Computed values

When the band of the C-C stretch of CH bonded to two C and Hf (mixed with the skeletal bend at Hf bonded to five C, N and two O; the lower in wavenumber of 2 such; one mode per cell) at the reacting site after the step O-H* + O-Hf(C5H5)(NMe2)2* → (O)2Hf(C5H5)(NMe2)* + HNMe2 (earlier: HfCp(NMe2)3 binds at O-H and loses NMe2 as HNMe2) on amorphous SiO2 with 4.1 OH per nm² (1.5 nm² cell) is calculated with PBEsol (remark: such values missed their lab check in r2SCAN+rVV10; one small patch, and a learned potential made the glass; the product may have lower forms), the harmonic vibrational wavenumber ν̃ is 1134 cm⁻¹.

When the band of the skeletal bend at CH2 bonded to C and N (one mode per cell) at the reacting site after the step Hf(NEtMe)4 → Hf(NEtMe)3* + NEtMe* on bare Si(100), with buckled dimers (p(2×2)) (1.2 nm² cell) is calculated with rev-vdW-DF2 (remark: the product may have lower forms), the harmonic vibrational wavenumber ν̃ is 299 cm⁻¹.

We ran RPBE at r²SCAN's lattice on a zinc–hydrogen defect pair (Zn$_{\mathrm{Al}}$–H$_{\mathrm{i}}$) in sapphire (Al$_{2}$O$_{3}$) (charge 0, C1 symmetry, local vibrational mode: the highest of 3, mainly a stretch of O-H) (remark: rough, as the stretch pulls hard on its neighbours) and found that its ω$_{harm}$ is 3077 cm⁻¹.

When the band of the rock of CH3 bonded to Si (mixed with the antisymmetric Si-C stretch of CH3 bonded to Si; skeletal bend at Si bonded to two C and two N; the 2nd highest in wavenumber of 4 such; one mode per cell) at the reacting site after the step N-H* + SiMe3(NMe2) → N-SiMe2(NMe2)* + CH4 on β-Si$_{3}$N$_{4}$(0001) covered with NH$_{2}$ (6.0 nm⁻²) and NH (6.0 nm⁻²) (simulation cell of 1.5 nm²) is calculated with rev-vdW-DF2 (remark: such values missed their lab check in r2SCAN+rVV10; the product may have lower forms), the harmonic vibrational wavenumber ν̃ is 766 cm⁻¹.

When the band of the bend of OH bonded to two Hf (the lower in wavenumber of 2 such; one mode per cell) at the reacting site before the step O-H* + SiMe2(NMe2)2 → O-SiMe2(NMe2)* + HNMe2 on hydroxylated monoclinic HfO2(-111), with 2.3 terminal OH and 2.3 bridging OH per nm² (1.3 nm² cell) is calculated with r²SCAN+rVV10 (remark: such values missed their lab check in r2SCAN+rVV10), the harmonic vibrational wavenumber ν̃ is 943 cm⁻¹ and the harmonic wavenumber with deuterium substituted for hydrogen is 686 cm⁻¹.